Calculated properties

- tetragonal Pt₃Al [#127], Na on the Al site, substitution level 1/8: DFT (PBEsol) substitutional energy 2.94 eV
- CsTe4 [P21/c], neutral Cs vacancy, 40-atom cell: r2SCAN meta-GGA calculated width of the largest electronic gap close to EF 0.599 eV, calculated energy gap between occupied and unoccupied states 0.000 eV
- SrAu₃Ga₂ [#191]: r2SCAN meta-GGA average volume per atom 20.6 A^3/atom
- Zn₅S₂SeTe₂ [#160], neutral Zn-site vacancy (next to 3 S and 1 Se), 40-atom supercell: r2SCAN meta-GGA mean outward relaxation of the nearest neighbours around the defect -0.003 Å, greatest distance moved by any host atom 0.188 Å
- Pd₃Te [#82]: MACE-MPA-0 (machine-learned potential) second-order elastic constant C44 11.22 GPa, ν (Hill average) 0.454, longitudinal sound speed in the polycrystalline material 3.615 km s⁻¹, transverse sound velocity vt of the polycrystalline aggregate 1.051 km s⁻¹, Debye temperature from elastic constants 137.0 K
- Y₆P₃TeSe₂ [#2], As on the P site (site 2 of 2), substitution level 1/9: r2SCAN+SOC average DOS within approximately ±0.4 eV of the Fermi level 0.320 states/eV per atom
- ScW [P4/nmm], (001) surface, 15.0 Å film: r2SCAN+SOC vacuum work function 2.99 eV
- La4As2SbBi [P2/m], neutral La vacancy (next to 3 As, 2 Bi and 1 Sb), 32-atom cell: r2SCAN meta-GGA mean outward relaxation of the nearest neighbours around the defect -0.002 Å, greatest distance moved by any host atom 0.261 Å
- MgAg₃In₃ [#148], (0001) facet, film thickness 11.1 Å: PET-OMAD-S (machine-learned potential) surface energy per unit area 0.90 J m⁻²
- Zr₂Au₂In [#136]: DFT (PBEsol) bulk elastic modulus 140 GPa
- Y4AsTe3 [I4/mmm], (100) surface, 12.0 Å film: r2SCAN meta-GGA vacuum work function 3.02 eV
- Hf₃ZrPd₂ [#99], (110) facet, film thickness 4.6 Å: HSE06 hybrid DFT (remark: doubtful: it includes the strain energy of another functional's geometry) surface energy per unit area 1.88 J m⁻²
- Pb₂SnSe₃ [#12]: r2SCAN meta-GGA average volume per atom 28.8 A^3/atom
- YBiO4 [I41/amd]: TASK me* 0.38 m_e
- YCuSi [#194], (11-20) facet, film thickness 4.1 Å: DFT (PBEsol) surface energy per unit area 1.68 J m⁻²
- Ba₂MgPd₄In₃ [#21], Sr on the Ba site, substitution level 1/6: DFT (PBEsol) average DOS within approximately ±0.4 eV of the Fermi level 0.528 states/eV per atom
- CaZnGa₃ [#119], (100) facet, film thickness 8.3 Å: PET-OMAD-S (machine-learned potential) surface energy per unit area 0.82 J m⁻²
- Ta5NbW3Ru3 [Pm], neutral W vacancy (site 3 of 3), 24-atom cell, from the pure elements: r2SCAN meta-GGA defect formation enthalpy ΔHf 2.59 eV
- Ru₄Pt₃ [#139], (110) facet, film thickness 3.8 Å: HSE06 hybrid DFT vacuum work function 5.30 eV
- cadmium polonide [#216], (110) facet, film thickness 14.2 Å: DFT-LDA electron affinity χ 4.63 eV
- ScRuIn, (10-10) film, about 11 Å thick (on the ordered crystal's own axes), with Ge for the outermost In: HSE06 hybrid DFT vacuum work function 4.20 eV
- MgTaN₂ [#141]: r2SCAN meta-GGA average DOS within approximately ±0.4 eV of the Fermi level 0.190 states/eV per atom
- SrTe₂ [#140], (100) facet, film thickness 6.9 Å: r2SCAN meta-GGA IP 5.41 eV
- Sc₂ZrO [#65], neutral Sc-site vacancy, 36-atom supercell: r2SCAN meta-GGA average DOS within approximately ±0.4 eV of the Fermi level 0.859 states/eV per atom
- Sn₂TeS₆ [#162]: rev-vdW-DF2 (remark: doubtful: it includes the strain energy of another functional's geometry) E_f -0.35 eV per atom
- MgScZn₃ [#63], (001) facet, film thickness 4.3 Å: r2SCAN meta-GGA average DOS within approximately ±0.2 eV of the Fermi level 0.783 states/eV per atom
- zinc hexafluorotitanate [#148], Mg on the Zn site, substitution level 1/4: M06-2X calculated width of the largest electronic gap close to EF 10.84 eV, calculated energy gap between occupied and unoccupied states 10.84 eV
- α-titanium [#194]: r2SCAN-L average DOS within approximately ±0.4 eV of the Fermi level 1.260 states/eV per atom
- W2Pt4Ni3 [C2/m]: BLYP average DOS within approximately ±0.2 eV of the Fermi level 0.476 states/eV per atom
- AuSnBi₂ [#59], (100) facet, film thickness 3.9 Å: optB88-vdW vacuum work function 4.34 eV
- SrO₆Br₂ [#9], S on the O site (site 6 of 6), substitution level 1/24: SevenNet-l3i5 (machine-learned potential) substitutional energy 1.89 eV
- Nb₅V [#12], (010) facet, film thickness 13.6 Å: r2SCAN meta-GGA (remark: doubtful: it includes the strain energy of another functional's geometry) surface energy per unit area 2.10 J m⁻²